First-principles data

A neutral O vacancy in Li5BeVSiO8 [P-42m] (O-rich) was studied in r²SCAN, where its E_f equals 5.71 eV.